Relaxed structures from a DFT study of these cases:
- an In vacancy with added 2 H near the interface of amorphous HfO2 on amorphous In2O3
- an In vacancy near the interface of amorphous HfO2 on amorphous In2O3

They can include metastable forms and reference structures, such as a clean host or a free molecule. Learned potentials proposed many of the starting structures, and made any amorphous part.

A periodic cell (H2Hf40In51O158, net moment 1 μB), relaxed in r2SCAN:
251
Lattice="11 0 0 0 11 0 0 0 26.2338" pbc="T T T"
O 10.87 9.498 -0.003
Hf 7.713 8.127 0.227
Hf 5.559 5.5 0.316
O 9.52 7.163 0.276
O 5.808 9.476 0.262
O 10.956 4.566 0.394
O 3.858 6.448 0.505
O 1.034 0.865 0.555
In 1.779 5.681 0.583
In 9.816 0.233 0.664
O 7.717 0.848 0.739
O 2.693 3.682 0.988
O 2.758 9.722 1.094
In 5.71 0.355 1.391
In 0.725 2.913 1.402
In 4.252 8.303 1.364
O 3.769 1.299 1.599
O 6.455 7.185 1.598
O 8.651 9.345 1.668
O 9.855 2.002 1.92
In 10.734 8.343 1.885
In 7.898 2.941 2.038
O 1.533 7.277 2.035
O 5.585 4.623 2.096
In 2.092 0.193 2.438
O 6.101 2.034 2.619
In 4.192 3.104 2.688
O 0.993 4.788 2.867
O 8.258 4.854 2.868
O 0.193 10.205 3.025
O 1.32 1.989 3.286
In 7.481 9.283 3.348
O 5.608 10.236 3.261
In 6.5 5.997 3.424
O 4.252 7.562 3.359
In 10.124 5.364 3.564
O 10.091 7.487 3.739
In 2.363 6.502 3.758
In 10.222 1.527 3.962
O 8.208 2.198 4.128
O 3.504 4.572 4.145
O 7.192 7.635 4.457
O 2.665 10.653 4.498
In 6.335 1.048 4.588
In 1.592 3.651 4.621
O 4.355 2.081 4.651
O 10.45 3.503 4.835
In 4.218 9.135 4.8
O 7.945 10.593 4.882
In 0.775 9.665 5.003
O 2.219 8.122 5.211
O 6.403 5.103 5.411
O 1.321 5.648 5.534
In 8.27 3.668 5.641
O 9.204 5.555 5.609
In 8.995 7.582 5.613
O 10.665 0.524 5.696
In 4.786 3.799 5.828
In 3.21 0.939 6.145
O 5.088 10.76 6.185
O 6.666 2.466 6.265
O 1.833 2.623 6.418
O 10.397 8.96 6.455
O 4.572 8 6.567
In 8.922 10.519 6.698
In 10.785 5.012 6.901
In 2.64 6.812 6.925
In 6.013 6.483 7.106
O 7.656 8.145 7.1
O 4.167 5.277 7.241
In 0.301 1.688 7.492
O 4.199 2.404 7.468
O 9.654 3.25 7.507
O 1.873 10.976 7.616
In 6.011 1.467 7.946
In 5.646 9.421 7.918
O 1.53 5.083 8.13
O 7.381 10.844 8.128
O 9.963 6.441 8.244
O 10.103 0.229 8.366
O 1.639 7.792 8.444
In 2.951 3.69 8.537
O 7.323 5.237 8.528
In 0.407 9.434 8.511
In 8.184 7.365 9.034
O 5.93 7.648 8.964
O 4.703 0.074 9.085
O 1.47 2.231 9.346
In 8.796 3.8 9.426
In 2.661 0.435 9.616
O 6.604 2.55 9.637
In 0.61 6.257 9.566
O 9.617 8.988 9.631
In 8.699 0.005 9.996
In 6.037 4.715 10.097
O 4.097 4.075 10.185
O 10.524 4.58 10.284
O 1.415 9.987 10.409
O 9.36 1.995 10.637
H 4.044 7.356 10.557
In 5.45 1.263 10.913
O 3.188 7.112 10.95
O 6.769 10.58 10.964
In 0.392 2.871 11.128
O 8.049 7.401 11.092
O 7.808 4.423 11.333
O 3.485 1.213 11.42
O 0.506 7.132 11.426
O 5.602 5.985 11.684
In 9.762 8.328 11.736
O 1.774 4.443 11.844
In 2.002 8.61 11.834
In 3.689 5.252 11.994
O 9.106 10.332 12.024
H 5.696 8.495 12.259
O 6.787 1.282 12.502
In 8.338 2.77 12.474
In 7.47 6.188 12.638
O 0.878 1.535 12.797
In 0.132 5.509 12.825
O 10.246 3.666 12.983
In 2.9 2.316 13.149
O 4.527 3.57 13.156
O 5.992 8.609 13.174
In 7.281 10.309 13.194
O 0.314 9.063 13.263
O 9.485 6.885 13.386
In 10.449 10.95 13.441
O 3.236 8.948 13.47
O 9.219 1.545 14.037
O 7.188 3.406 14.228
O 3.955 6.011 14.159
O 1.64 3.771 14.387
O 3.616 0.941 14.587
O 6.682 5.995 14.56
O 8.822 9.36 14.613
Hf 0.092 2.6 14.667
O 0.769 6.346 14.674
In 2.249 10.329 14.737
Hf 5.415 4.268 14.818
Hf 4.523 7.996 14.779
O 6.875 0.293 15.111
Hf 10.444 7.951 15.085
O 0.529 0.493 15.204
Hf 2.408 5.433 15.509
Hf 7.928 2.148 15.657
O 9.643 3.576 15.702
O 1.222 8.754 15.687
O 6.24 8.393 15.762
O 3.628 3.826 15.974
O 3.862 9.672 16.038
Hf 4.903 0.583 16.175
O 9.223 6.473 16.244
O 5.894 2.529 16.296
O 3.366 7.129 16.328
Hf 7.17 6.779 16.444
Hf 8.077 10.002 16.461
O 9.137 0.752 16.599
O 0.85 2.42 16.68
O 5.727 5.314 16.718
O 10.023 9.248 16.867
Hf 9.38 4.689 17.322
Hf 0.092 0.714 17.422
O 1.735 5.022 17.368
Hf 2.27 8.479 17.381
O 6.24 10.66 17.448
O 8.03 3.171 17.531
O 3.634 1.107 17.609
Hf 2.571 3.083 17.656
O 7.805 8.318 17.747
O 1.501 10.344 17.895
Hf 6.235 3.936 18.024
O 0.673 7.439 18.123
O 7.656 5.576 18.257
O 4.404 3.361 18.578
O 10.61 4.418 18.805
Hf 9.928 8.573 18.809
O 8.489 10.321 18.808
O 10.074 1.522 19.045
O 1.502 1.614 18.985
Hf 6.569 9.639 19.11
O 3.191 8.999 19.187
Hf 2.925 0.106 19.38
Hf 1.212 5.785 19.369
O 5.835 7.806 19.381
O 2.131 3.852 19.634
O 3.152 6.23 19.567
O 9.058 7.155 19.896
O 4.971 10.698 19.899
Hf 0.24 2.883 20.138
O 6.128 4.433 20.09
Hf 7.143 6.365 20.219
O 10.508 9.861 20.239
Hf 8.941 0.552 20.426
Hf 4.093 3.62 20.539
Hf 4.026 7.628 20.517
O 7.208 1.759 20.592
O 0.507 7.38 20.637
O 3.662 1.656 20.803
O 7.189 10.201 21.048
O 0.293 4.87 21.186
O 1.936 10.699 21.216
O 9.585 2.441 21.346
O 8.433 5.093 21.29
Hf 5.63 0.733 21.538
O 5.479 6.611 21.514
Hf 0.849 9.053 21.728
Hf 7.454 3.447 21.834
Hf 9.906 6.489 21.836
O 1.093 2.424 21.995
O 3.2 4.691 21.979
O 7.799 7.555 21.987
O 2.784 8.019 22.05
O 5.379 2.809 22.152
O 9.332 0.077 22.373
O 10.011 8.484 22.631
O 4.26 10.88 22.726
Hf 2.486 1.03 22.815
Hf 8.043 9.52 22.879
Hf 1.324 4.41 23.02
O 6.465 4.747 23.2
O 0.648 6.423 23.2
Hf 10.236 1.741 23.29
Hf 6.497 6.77 23.383
O 6.786 0.284 23.51
O 8.22 2.736 23.513
Hf 4.444 4.374 23.621
O 6.153 8.8 23.634
O 0.828 0.555 23.831
O 2.993 2.797 23.808
O 1.153 9.002 23.817
O 9.207 6.248 23.891
O 10.759 3.614 23.999
O 4.573 6.408 23.986
Hf 2.622 7.28 24.02
O 2.502 5.2 24.5
Hf 5.031 10.278 24.542
Hf 10.464 7.845 24.685
O 8.57 8.98 24.791
O 3.15 0.421 24.859
O 3.512 8.894 24.927
O 9.37 1.084 25.027
Hf 7.438 1.731 25.107
In 9.384 4.701 25.298
O 6.911 6.531 25.412
O 4.97 3.873 25.517
Hf 1.76 10.105 25.529
O 5.483 1.116 25.574
O 1.256 7.328 25.598
In 3.534 2.239 25.876
O 7.83 3.561 26.161

A periodic cell (H2Hf40In51O158, charge +1), relaxed in r2SCAN:
251
Lattice="11 0 0 0 11 0 0 0 26.2338" pbc="T T T"
O 10.875 9.499 0.002
Hf 7.715 8.138 0.21
Hf 5.562 5.494 0.318
O 9.521 7.162 0.271
O 5.828 9.483 0.257
O 10.971 4.576 0.417
In 1.804 5.681 0.543
O 3.872 6.458 0.524
In 9.822 0.236 0.64
O 1.054 0.847 0.563
O 7.724 0.872 0.743
O 2.705 3.683 0.992
O 2.756 9.674 1.121
In 5.722 0.362 1.386
In 0.746 2.905 1.396
In 4.309 8.308 1.388
O 3.774 1.285 1.593
O 6.474 7.201 1.623
O 8.654 9.351 1.66
O 9.883 1.996 1.896
In 10.711 8.345 1.882
In 7.915 2.905 2.042
O 5.574 4.619 2.098
O 1.488 7.234 2.055
In 2.109 0.173 2.445
O 6.099 2.033 2.633
In 4.185 3.086 2.695
O 1.01 4.802 2.901
O 8.246 4.782 2.989
O 0.188 10.204 3.047
O 5.601 10.202 3.235
O 1.354 1.987 3.282
In 7.466 9.234 3.321
In 6.482 5.971 3.434
O 4.249 7.532 3.376
In 10.135 5.362 3.597
O 10.049 7.482 3.732
In 2.372 6.466 3.773
In 10.261 1.464 3.922
O 8.235 2.08 4.108
O 3.497 4.541 4.168
O 7.154 7.615 4.476
O 2.661 10.605 4.501
In 6.335 0.997 4.577
O 4.348 2.037 4.649
In 1.575 3.634 4.656
O 10.431 3.461 4.764
In 4.223 9.095 4.823
O 7.913 10.498 4.904
In 0.774 9.621 5.019
O 2.218 8.077 5.235
O 6.412 5.061 5.407
In 8.296 3.636 5.555
O 1.292 5.613 5.575
In 8.952 7.57 5.603
O 10.691 0.499 5.691
O 9.24 5.543 5.673
In 4.801 3.752 5.819
In 3.203 0.898 6.138
O 6.686 2.434 6.233
O 5.083 10.715 6.174
O 1.836 2.593 6.437
O 10.361 8.923 6.466
O 4.575 7.957 6.602
In 8.958 10.558 6.674
In 2.64 6.763 6.949
In 10.775 5.014 7.014
In 6.018 6.415 7.11
O 4.18 5.226 7.243
O 7.614 7.977 7.15
In 0.309 1.654 7.51
O 4.211 2.357 7.458
O 9.646 3.201 7.456
O 1.87 10.936 7.618
In 6.018 1.416 7.901
In 5.655 9.379 7.928
O 7.383 10.793 8.081
O 1.568 5.048 8.156
O 10.105 0.197 8.378
O 10.066 6.447 8.401
In 2.968 3.628 8.529
O 7.313 5.206 8.547
O 1.633 7.726 8.483
In 0.384 9.364 8.545
O 5.917 7.609 9.003
O 4.711 0.03 9.053
In 8.202 7.291 9.087
O 1.477 2.201 9.362
In 8.676 3.632 9.365
In 2.668 0.4 9.608
O 6.618 2.513 9.594
O 9.582 8.96 9.641
In 0.794 6.12 9.744
In 8.667 10.94 9.989
O 10.432 4.482 10.075
In 6.004 4.683 10.108
O 4.059 4.09 10.198
O 1.408 9.97 10.407
H 3.996 7.376 10.524
O 9.316 1.95 10.643
In 5.537 1.092 10.887
O 3.154 7.126 10.94
O 6.788 10.41 10.925
In 0.343 2.889 11.099
O 8.021 7.392 11.127
O 7.762 4.43 11.337
O 3.553 1.163 11.383
O 0.451 7.179 11.468
O 1.622 4.7 11.577
O 5.567 5.989 11.678
In 9.722 8.347 11.766
In 1.972 8.628 11.868
In 3.626 5.259 12
O 9.123 10.36 12.03
H 5.704 8.551 12.255
In 8.3 2.774 12.466
O 6.73 1.355 12.558
In 7.445 6.188 12.665
O 0.91 1.583 12.763
O 10.235 3.7 12.903
In 0.107 5.56 12.908
In 2.968 2.215 13.113
In 7.26 10.364 13.15
O 4.468 3.608 13.151
O 5.991 8.637 13.176
O 0.31 9.087 13.297
O 9.447 6.905 13.419
O 3.237 8.957 13.475
In 10.435 10.968 13.467
O 9.246 1.603 14.026
O 3.915 6.037 14.132
O 7.193 3.484 14.239
O 1.637 3.867 14.237
O 3.64 0.919 14.587
Hf 0.123 2.647 14.623
O 6.601 6.047 14.56
O 8.832 9.415 14.604
O 0.738 6.38 14.733
Hf 5.385 4.284 14.826
Hf 4.54 8.007 14.77
In 2.253 10.327 14.757
O 6.895 0.327 15.117
Hf 10.427 8.003 15.113
O 0.555 0.538 15.178
Hf 2.399 5.464 15.509
Hf 7.941 2.175 15.642
O 9.676 3.625 15.667
O 1.22 8.778 15.708
O 6.253 8.427 15.763
O 3.595 3.836 15.945
O 3.873 9.68 16.048
Hf 4.92 0.594 16.187
O 9.192 6.498 16.24
O 5.893 2.555 16.282
O 3.372 7.142 16.32
Hf 7.157 6.807 16.468
Hf 8.078 10.033 16.457
O 9.156 0.782 16.585
O 0.882 2.468 16.626
O 5.719 5.319 16.72
O 10.011 9.249 16.861
Hf 9.391 4.716 17.305
Hf 0.115 0.769 17.407
O 1.745 5.049 17.373
Hf 2.283 8.497 17.388
O 8.047 3.196 17.501
O 6.251 10.687 17.454
O 3.644 1.13 17.608
Hf 2.576 3.113 17.662
O 7.796 8.341 17.753
O 1.495 10.372 17.888
Hf 6.249 3.95 18.026
O 0.676 7.465 18.127
O 7.656 5.591 18.258
O 4.408 3.397 18.568
O 10.614 4.442 18.796
Hf 9.935 8.597 18.817
O 8.499 10.344 18.799
O 10.085 1.546 19.036
O 1.505 1.655 18.954
Hf 6.578 9.655 19.114
O 3.188 9.028 19.19
Hf 2.929 0.132 19.377
Hf 1.214 5.812 19.373
O 5.836 7.823 19.378
O 2.136 3.879 19.641
O 3.153 6.262 19.564
O 9.059 7.179 19.895
O 4.974 10.712 19.898
Hf 0.241 2.912 20.138
O 6.134 4.449 20.091
Hf 7.146 6.384 20.222
O 10.508 9.884 20.246
Hf 8.949 0.573 20.42
Hf 4.096 3.645 20.536
Hf 4.032 7.654 20.516
O 7.211 1.778 20.585
O 0.507 7.404 20.642
O 3.667 1.68 20.789
O 7.198 10.218 21.045
O 0.292 4.892 21.189
O 1.935 10.728 21.209
O 9.587 2.464 21.341
O 8.437 5.112 21.288
Hf 5.633 0.754 21.533
O 5.482 6.632 21.515
Hf 0.852 9.079 21.73
Hf 7.459 3.465 21.831
Hf 9.907 6.51 21.838
O 1.095 2.447 21.994
O 3.203 4.709 21.985
O 7.805 7.571 21.989
O 2.789 8.044 22.048
O 5.38 2.828 22.15
O 9.334 0.1 22.369
O 10.016 8.504 22.635
O 4.262 10.903 22.724
Hf 2.482 1.046 22.818
Hf 8.05 9.539 22.877
Hf 1.326 4.427 23.022
O 6.469 4.762 23.199
O 0.654 6.441 23.208
Hf 10.239 1.76 23.286
Hf 6.499 6.784 23.382
O 6.79 0.302 23.506
O 8.223 2.758 23.513
Hf 4.451 4.383 23.618
O 6.163 8.814 23.636
O 0.826 0.573 23.827
O 2.998 2.809 23.812
O 1.161 9.02 23.818
O 9.213 6.263 23.894
O 10.766 3.63 24.01
O 4.575 6.418 23.985
Hf 2.632 7.299 24.012
O 2.501 5.215 24.513
Hf 5.037 10.294 24.533
Hf 10.473 7.859 24.682
O 8.583 8.999 24.792
O 3.15 0.421 24.866
O 3.526 8.903 24.924
O 9.367 1.098 25.02
Hf 7.441 1.754 25.102
In 9.398 4.722 25.312
O 6.905 6.542 25.419
O 4.976 3.878 25.516
Hf 1.777 10.091 25.543
O 5.489 1.126 25.572
O 1.274 7.358 25.603
In 3.542 2.24 25.874
O 7.839 3.582 26.177

A periodic cell (H2Hf40In51O158, net moment 1 μB), relaxed in r2SCAN:
251
Lattice="11 0 0 0 11 0 0 0 26.2338" pbc="T T T"
O 10.88 9.478 0.024
Hf 7.7 8.185 0.187
O 5.858 9.501 0.186
Hf 5.486 5.564 0.307
O 9.509 7.165 0.274
O 1.073 0.782 0.533
O 10.962 4.572 0.492
In 9.779 0.195 0.583
In 1.822 5.684 0.584
O 7.718 0.868 0.695
O 3.846 6.559 0.662
O 2.69 3.678 0.976
In 0.749 2.795 1.237
O 2.761 9.584 1.173
In 5.742 0.369 1.336
O 3.787 1.276 1.565
In 4.452 8.395 1.601
O 6.47 7.305 1.693
O 8.65 9.371 1.658
O 9.891 1.942 1.825
In 10.65 8.398 1.931
In 7.946 2.923 2.001
O 5.574 4.652 2.065
O 1.506 7.314 2.16
In 2.148 0.152 2.451
O 6.116 2.044 2.581
In 4.188 3.111 2.654
O 8.269 4.849 2.812
O 1.129 5.157 2.85
O 5.563 10.06 3.037
O 0.236 10.193 3.094
O 1.399 2.037 3.165
In 7.436 9.136 3.314
In 6.523 5.945 3.437
In 10.134 5.345 3.519
O 4.316 7.538 3.568
O 10.003 7.448 3.707
In 10.295 1.45 3.851
In 2.474 6.515 3.942
O 8.275 2.138 4.055
O 3.529 4.568 4.149
In 6.352 1.025 4.472
O 10.526 3.479 4.52
O 2.71 10.559 4.46
O 4.323 2.098 4.57
In 1.629 3.659 4.589
O 7.189 7.561 4.551
O 7.919 10.53 4.759
In 4.299 9.072 5.063
In 0.873 9.665 5.116
O 6.476 4.973 5.36
O 2.317 8.084 5.434
O 10.657 0.477 5.626
In 8.322 3.574 5.598
O 1.368 5.577 5.634
In 9.029 7.441 5.644
O 9.341 5.421 5.654
In 4.829 3.71 5.834
O 5.107 10.867 5.939
In 3.187 0.938 6.042
O 6.677 2.369 6.177
O 1.779 2.518 6.309
O 10.4 8.866 6.429
In 8.962 10.472 6.549
O 4.735 8.019 6.889
In 10.878 4.85 7.043
In 6.125 6.321 7.082
In 2.717 6.703 7.111
O 4.278 5.209 7.207
O 7.731 7.724 7.236
O 9.68 3.037 7.318
O 1.836 10.833 7.428
In 0.327 1.528 7.471
O 4.224 2.295 7.486
In 5.975 1.056 7.625
O 7.372 10.459 7.89
O 1.721 4.925 8.183
O 10.334 6.503 8.22
O 10.095 0.018 8.315
O 7.462 4.951 8.448
In 0.303 9.094 8.549
In 5.822 9.051 8.54
In 3.137 3.565 8.725
O 1.799 7.657 8.687
O 4.597 10.801 8.871
In 8.477 6.935 9.045
O 6.082 7.1 9.188
O 6.94 1.814 9.343
O 1.517 2.111 9.284
In 8.582 3.301 9.286
In 2.586 0.24 9.445
In 0.782 5.935 9.735
O 9.512 8.783 9.718
O 10.412 4.225 9.806
In 8.59 10.767 9.857
O 4.374 4.311 10.195
In 6.231 5.249 10.203
O 1.309 9.91 10.348
O 6.631 9.947 10.423
In 5.53 0.863 10.583
O 9.359 1.641 10.68
In 0.263 2.799 11.031
O 3.577 1.177 11.1
O 8.279 6.618 11.117
O 7.604 3.928 11.168
O 1.714 4.631 11.402
O 0.457 7.073 11.427
O 3.428 7.261 11.426
H 4.215 7.716 11.793
In 9.612 8.1 11.79
In 1.83 8.626 11.891
In 3.684 5.222 12.004
O 8.747 10.038 12.137
O 5.856 5.767 12.246
In 8.03 2.243 12.298
O 6.434 0.881 12.44
H 5.867 6.735 12.479
In 6.725 9.812 12.564
O 1.017 1.819 12.735
O 10.025 3.859 12.809
In 3.088 2.069 12.915
In 8.117 5.281 12.881
In 0.369 5.453 12.913
O 5.568 8.281 13.05
O 4.366 3.613 13.18
O 0.097 9.045 13.229
O 9.602 6.734 13.495
O 3.029 9.134 13.496
In 9.92 10.686 13.778
O 9.208 1.62 13.914
O 7.158 3.417 13.955
O 4.056 6.05 14.243
O 1.448 4.082 14.28
Hf 0.081 2.65 14.54
O 1.042 6.597 14.54
O 3.612 0.953 14.562
O 7.104 5.825 14.714
Hf 4.4 8.116 14.75
Hf 5.427 4.396 14.763
In 2.109 10.448 14.78
O 8.922 9.248 15.018
O 0.395 0.55 15.06
Hf 10.496 7.821 15.062
O 6.908 0.499 15.3
Hf 2.45 5.496 15.545
Hf 7.898 2.307 15.57
O 9.643 3.71 15.601
O 6.101 8.34 15.75
O 1.038 8.899 15.788
O 3.569 3.854 15.921
O 3.761 9.776 16.036
Hf 4.912 0.649 16.139
O 5.878 2.765 16.177
O 3.271 7.229 16.335
O 9.393 6.593 16.381
Hf 7.198 6.896 16.431
O 9.176 1.018 16.498
O 0.912 2.45 16.512
Hf 8.098 10.271 16.634
O 5.646 5.487 16.676
Hf 9.387 4.738 17.29
O 10.114 9.878 17.349
Hf 0.064 0.765 17.429
O 1.71 5.086 17.38
Hf 2.281 8.623 17.368
O 6.03 10.517 17.399
O 7.981 3.286 17.467
O 3.709 1.246 17.617
Hf 2.55 3.122 17.612
O 7.943 8.474 17.787
O 1.649 10.518 17.832
Hf 6.185 4.093 17.952
O 0.697 7.523 18.136
O 7.636 5.676 18.219
O 4.367 3.528 18.547
O 10.595 4.463 18.797
O 8.145 10.766 18.769
O 1.488 1.71 18.941
Hf 10.022 8.562 18.851
O 10.078 1.581 19.052
Hf 6.478 9.711 19.128
O 3.186 9.056 19.21
Hf 2.932 0.205 19.358
Hf 1.214 5.836 19.362
O 5.831 7.826 19.38
O 2.106 3.915 19.644
O 3.156 6.246 19.624
O 9.053 7.156 19.923
O 4.939 10.796 19.917
Hf 0.228 2.95 20.131
O 6.12 4.513 20.073
Hf 7.136 6.419 20.211
O 10.37 9.906 20.27
Hf 8.882 0.653 20.411
Hf 4.062 3.726 20.515
Hf 4.014 7.678 20.53
O 7.165 1.845 20.647
O 0.481 7.484 20.625
O 3.641 1.757 20.796
O 7.134 10.24 21.084
O 0.279 4.951 21.191
O 1.893 10.77 21.181
O 9.568 2.519 21.335
O 8.411 5.152 21.325
Hf 5.606 0.812 21.557
O 5.467 6.672 21.554
Hf 7.422 3.521 21.85
Hf 9.883 6.548 21.837
Hf 0.823 9.134 21.755
O 1.074 2.502 22.003
O 3.177 4.756 22.013
O 7.8 7.608 22.001
O 2.76 8.071 22.059
O 5.34 2.899 22.172
O 9.291 0.149 22.375
O 10.005 8.538 22.658
O 4.229 10.931 22.721
Hf 2.457 1.076 22.808
Hf 8.038 9.576 22.861
Hf 1.302 4.463 23.031
O 6.459 4.79 23.249
O 0.634 6.471 23.229
Hf 10.224 1.798 23.259
Hf 6.5 6.809 23.391
O 6.762 0.332 23.508
O 8.216 2.782 23.5
Hf 4.437 4.399 23.622
O 6.162 8.833 23.643
O 0.796 0.579 23.766
O 2.988 2.82 23.826
O 1.148 9.021 23.845
O 9.185 6.293 23.912
O 10.759 3.66 24.048
Hf 2.62 7.306 24.02
O 4.573 6.43 24.056
O 2.479 5.231 24.54
Hf 5.025 10.302 24.523
Hf 10.465 7.872 24.697
O 8.592 9.046 24.805
O 3.121 0.412 24.878
O 3.523 8.911 24.899
O 9.37 1.124 24.999
Hf 7.44 1.772 25.073
In 9.399 4.769 25.352
O 5.473 1.163 25.545
O 4.944 3.925 25.538
O 6.882 6.58 25.458
O 1.28 7.363 25.647
Hf 1.81 10.041 25.583
In 3.561 2.237 25.856
O 7.861 3.575 26.151

A periodic cell (H2Hf40In51O158, charge +3), relaxed in r2SCAN:
251
Lattice="11 0 0 0 11 0 0 0 26.2338" pbc="T T T"
O 10.89 9.521 0.017
Hf 5.367 5.5 0.157
O 5.839 9.512 0.237
O 9.516 7.212 0.292
Hf 7.728 8.219 0.266
O 10.954 4.591 0.432
O 1.088 0.887 0.535
In 9.809 0.246 0.65
O 3.776 6.561 0.566
O 7.722 0.904 0.752
In 1.706 5.764 0.774
O 2.72 3.749 0.986
O 2.796 9.762 1.119
In 5.732 0.4 1.398
In 0.77 2.915 1.351
In 4.332 8.385 1.435
O 3.798 1.358 1.609
O 8.669 9.429 1.723
O 9.913 2.006 1.884
O 6.575 7.513 1.881
In 7.948 2.88 2.004
O 5.562 4.708 1.966
In 10.667 8.444 1.961
O 1.439 7.398 2.151
In 2.128 0.235 2.454
O 6.124 2.085 2.667
In 4.236 3.157 2.721
O 8.355 4.804 2.767
O 1.056 4.893 2.912
O 0.183 10.312 3.095
O 5.595 10.223 3.217
O 1.366 2.058 3.265
In 6.647 5.898 3.299
O 4.183 7.623 3.401
In 7.378 9.087 3.36
In 10.142 5.381 3.598
O 9.927 7.508 3.75
In 2.353 6.573 3.825
In 10.307 1.514 3.913
O 8.278 2.093 4.139
O 3.569 4.592 4.23
O 2.63 10.713 4.518
In 6.357 0.991 4.599
In 1.653 3.679 4.638
O 4.363 2.071 4.69
O 7.111 7.461 4.662
O 10.495 3.53 4.831
In 4.162 9.194 4.791
O 7.864 10.399 4.937
In 0.773 9.741 5.073
O 6.478 4.861 5.226
O 2.2 8.188 5.313
O 1.392 5.671 5.601
O 10.662 0.596 5.727
In 8.341 3.549 5.671
O 9.185 5.555 5.659
In 9.044 7.611 5.694
In 4.848 3.73 5.907
O 5.077 10.72 6.088
In 3.226 0.946 6.186
O 6.724 2.319 6.338
O 1.852 2.683 6.483
In 6.205 6.529 6.508
O 4.633 7.968 6.537
O 10.338 9.037 6.501
In 8.923 10.66 6.685
In 10.831 4.987 6.91
In 2.692 6.852 6.992
O 7.509 8.068 7.254
O 4.471 5.391 7.377
In 0.306 1.712 7.53
O 4.224 2.411 7.532
O 9.638 3.291 7.548
O 1.862 0.031 7.646
In 5.641 9.402 7.793
In 5.99 1.376 8.076
O 10.192 6.555 8.143
O 1.642 5.11 8.165
O 7.395 10.752 8.197
O 10.086 0.276 8.397
O 7.322 5.488 8.477
O 1.694 7.847 8.503
In 2.89 3.581 8.575
In 0.446 9.491 8.558
O 4.668 10.915 8.886
In 8.473 7.31 8.969
O 5.352 7.868 9.294
O 1.445 2.233 9.392
In 8.507 3.824 9.442
O 6.745 2.625 9.484
In 5.538 5.692 9.498
In 0.728 6.212 9.647
In 2.826 0.454 9.666
O 9.627 9.032 9.661
In 8.656 0.1 9.991
O 4.187 4.219 10.109
H 5.755 8.085 10.152
O 10.25 4.678 10.273
H 3.64 7.527 10.34
O 1.446 10.121 10.446
O 9.335 2.034 10.687
O 2.916 7.132 10.856
O 7.824 7.46 10.945
In 5.463 2.773 11.143
In 0.298 2.96 11.058
O 6.67 0.157 11.233
O 3.68 1.602 11.235
O 7.371 4.277 11.444
O 0.306 7.213 11.394
O 5.395 6.231 11.529
O 1.605 4.689 11.559
In 9.562 8.333 11.734
In 1.83 8.653 11.817
In 3.554 5.357 11.954
O 9.01 10.351 12.008
O 6.706 1.324 12.21
In 8.391 2.807 12.498
In 7.255 6.158 12.492
O 0.857 1.55 12.735
In 10.974 5.593 12.759
O 4.544 3.611 13.006
O 10.246 3.701 12.976
In 2.908 2.217 13.083
In 7.277 10.39 13.231
O 9.272 6.889 13.316
O 0.246 9.048 13.271
O 3.168 8.965 13.405
In 10.442 10.948 13.396
O 6.164 8.572 13.679
O 9.219 1.535 14.017
O 3.673 6.069 13.995
O 7.151 3.302 14.229
O 1.682 3.751 14.202
O 6.413 5.96 14.435
O 3.649 0.894 14.527
Hf 0.117 2.604 14.614
Hf 4.317 7.925 14.649
O 8.899 9.446 14.604
O 0.636 6.291 14.665
Hf 5.397 4.147 14.835
In 2.228 10.332 14.761
O 6.903 0.313 15.069
Hf 10.395 7.954 15.084
O 0.536 0.508 15.171
O 6.36 8.488 15.176
Hf 2.311 5.382 15.449
Hf 7.962 2.112 15.687
O 9.645 3.521 15.702
O 1.182 8.759 15.705
O 3.598 3.798 15.882
O 3.869 9.603 16.019
O 9.1 6.356 16.121
Hf 4.902 0.579 16.182
O 5.885 2.5 16.284
Hf 7.135 6.684 16.303
O 3.348 7.066 16.267
Hf 8.111 9.982 16.466
O 9.201 0.7 16.609
O 0.906 2.462 16.6
O 5.731 5.223 16.654
O 9.826 8.858 16.91
Hf 9.356 4.667 17.319
O 1.758 4.999 17.347
Hf 0.145 0.797 17.427
O 7.135 8.344 17.373
Hf 2.324 8.47 17.376
O 6.299 10.799 17.427
O 8.036 3.131 17.549
O 3.564 1.047 17.551
Hf 2.586 3.078 17.65
Hf 6.259 3.919 18.047
O 1.343 10.254 17.97
O 0.783 7.386 18.11
O 7.628 5.59 18.193
O 4.422 3.317 18.539
O 10.618 4.423 18.776
O 8.515 10.104 18.756
O 1.5 1.622 18.941
O 10.065 1.509 19.019
Hf 10.182 8.568 18.958
Hf 6.519 9.638 19.064
O 3.218 8.988 19.176
Hf 2.913 0.087 19.414
Hf 1.254 5.763 19.363
O 5.825 7.835 19.508
O 2.143 3.838 19.604
O 3.184 6.224 19.589
O 8.982 7.267 19.781
O 4.966 10.73 19.854
Hf 0.224 2.89 20.135
O 6.118 4.46 20.071
Hf 7.122 6.392 20.252
Hf 8.932 0.506 20.399
O 10.523 9.951 20.357
O 7.205 1.758 20.545
Hf 4.098 3.604 20.512
O 0.433 7.47 20.585
Hf 4.032 7.606 20.598
O 3.638 1.647 20.788
O 7.192 10.194 20.995
O 0.315 4.907 21.151
O 8.462 5.104 21.24
O 1.964 10.669 21.217
O 9.575 2.436 21.308
Hf 5.641 0.731 21.526
O 5.472 6.594 21.615
Hf 7.482 3.44 21.797
Hf 0.863 9.075 21.826
O 3.2 4.676 21.928
Hf 9.878 6.521 21.862
O 1.082 2.435 21.971
O 7.82 7.534 21.978
O 5.386 2.816 22.106
O 2.743 7.963 22.106
O 9.268 0.11 22.361
O 9.998 8.509 22.668
O 4.257 10.87 22.7
Hf 2.497 1.045 22.812
Hf 8.02 9.533 22.878
Hf 1.309 4.422 23.005
O 6.51 4.731 23.194
O 0.533 6.41 23.223
Hf 10.226 1.737 23.272
O 6.761 0.269 23.461
O 8.214 2.699 23.463
Hf 4.451 4.373 23.548
Hf 6.617 6.73 23.48
O 6.168 8.765 23.634
O 0.818 0.522 23.766
O 2.988 2.805 23.787
O 9.058 6.275 23.908
O 1.163 8.973 23.884
O 10.743 3.622 23.988
Hf 2.645 7.278 24.116
O 4.681 6.343 24.177
O 2.537 5.215 24.404
Hf 5.046 10.279 24.527
Hf 10.449 7.867 24.733
O 3.155 0.433 24.836
O 8.567 9.03 24.806
O 9.366 1.078 25.01
O 3.533 8.904 24.953
Hf 7.439 1.754 25.091
In 9.399 4.721 25.317
O 4.96 3.817 25.441
O 5.497 1.108 25.559
O 6.875 6.577 25.587
O 1.239 7.273 25.622
Hf 1.789 10.128 25.571
In 3.526 2.244 25.876
O 7.868 3.534 26.119
